{"compound": "PdGaAl", "space_group": "F-43m", "method": "r2SCAN", "volume [Å³/atom]": 17.1}
{"compound": "CaPbFe2O6", "space_group": "R32", "method": "r2SCAN+rVV10", "volume [Å³/atom]": 10.9}